Simulation summary

Task: estimate the DFT-PBEsol result for HfTi2Si2 in I4/mmm (+2.4% biaxial strain in the (110) plane).
Answer: density of states within about 0.2 eV of the Fermi level 0.708 states/eV per atom